Calculated properties

Mn₂ZnAs₄ (Fd-3m) by r²SCAN → total magnetic moment per atom 0.79 Bohr magnetons per atom
NaBa2Ta3O10 (I-4m2) by r²SCAN+rVV10 → volumetric mass density 7.08 g/cc, cohesive energy 6.88 eV/atom
CuCl₂ (P2₁/c) by r²SCAN+rVV10 → heat of formation -0.78 eV/atom; vs observed: CuCl2 (C2/m): formation enthalpy -220.1 kJ/mol (298 K)
RbKPd (Fmmm) by r²SCAN → cell volume per atom 36.4 Å3/atom
Si (P2/m) by PBEsol, harmonic → minimum PBEsol ω_opt at Γ (< 0 if imaginary) 118 cm^-1, highest Γ-point phonon frequency without LO-TO splitting (PBEsol) 515 cm^-1, PBEsol-calculated frequency of the lowest-lying cell-doubling phonon (negative for an unstable mode) 48 cm^-1, PBEsol minimum phonon frequency ω_min (negative if imaginary, otherwise set to 0) 0 cm^-1, PBEsol highest phonon frequency ω_max 535 cm^-1, PBEsol mean phonon frequency ⟨ω⟩ 317 cm^-1; vs observed: Si (Fd-3m): highest zone-centre phonon 523 cm⁻¹ (298 K, Raman scattering)
KBe₂Br₂F₃ (P321) by HSE → heat of formation -2.62 eV/atom
ErPt₂B (P6₂22) by r²SCAN (remark: 4f moments left out) → total magnetic moment per atom 0.00 Bohr magnetons per atom
K₂Np₄O₁₃ (I4/mmm) by r²SCAN → volumetric mass density 7.05 g/cc, cohesive energy 5.76 eV/atom
Mg₂Ga (P-62m) by GGA-PBE → heat of formation -0.14 eV/atom; vs observed: Mg2Ga (P-62c): formation enthalpy -35.1 kJ/mol (referred to solid Mg and solid Ga)
Gd₂O₂Te (I4/mmm) by r²SCAN → total magnetic moment per atom 0.00 Bohr magnetons per atom
Li₅Mg₃MoO₈F (P31m) by r²SCAN → bulk modulus 112 GPa
LaMg₂Ni₉ (R-3m) by r²SCAN → bulk modulus 140 GPa
Cu5Mn4O8 (C2/m) by r²SCAN (remark: the magnetic order is undecided) → total magnetic moment per atom 0.00 Bohr magnetons per atom
NaAgI2 (Cmmm) by r²SCAN → heat of formation -0.86 eV/atom
LiAlB2 (R3m) by r²SCAN → total magnetic moment per atom 0.00 Bohr magnetons per atom
EuRe₂Os₂B₄ (P-4) by r²SCAN → total magnetic moment per atom 0.77 Bohr magnetons per atom
CsLiS (P213) by r²SCAN → heat of formation -1.35 eV/atom
AgNbO₃ (R3c) by r²SCANh → calculated band gap 3.29 eV; vs observed: AgNbO3 (phase not stated): band gap 2.7 eV
Li₃CuS₂ (R3m), share: 20 by PBE0 with 20% exact exchange → energy gap Eg from PBE0 with a mixing parameter of 20% 3.36 eV
NbSe₂I₂ (P-1) by r²SCAN+rVV10 → volumetric mass density 5.53 g/cc, energy relative to competing phases -27 meV per atom, cohesive energy 3.69 eV/atom
Ag₂IrCl₆ (R-3) by r²SCAN+rVV10 → total magnetic moment per atom 0.11 Bohr magnetons per atom
PbPo (Fm-3m) by r²SCAN+rVV10 → bulk modulus 42 GPa
CsFe₂F₇ (P4/mmm) by r²SCAN+U → cell volume per atom 15.8 Å3/atom
SO₂ (Aea2) by HSE → calculated band gap 4.10 eV